Li2CdSiS2Se2 (space group Pc); r2SCAN meta-GGA; enthalpy of formation -1.06 eV/atom
SnZn4Se5 (space group I-4m2); DFT (PBEsol); enthalpy of formation -0.52 eV/atom
Ni2AuIn4 (space group R-3m); r2SCAN meta-GGA; enthalpy of formation -0.17 eV/atom
Hg2Mg5S7 (space group I-4m2); SevenNet-0 (machine-learned potential); enthalpy of formation -1.04 eV/atom
CuAuSn (space group R-3m); DFT (PBEsol); enthalpy of formation -0.04 eV/atom
SnCd2STe2 (space group P-3m1); mBEEF (remark: doubtful: it includes the strain energy of another functional's geometry); enthalpy of formation -0.32 eV/atom
NaLiInGaS4 (space group C2); DFT (PBEsol); enthalpy of formation -0.89 eV/atom
Cr4IrCoSi2 (space group P-4m2); SevenNet-l3i5 (machine-learned potential); enthalpy of formation -0.37 eV/atom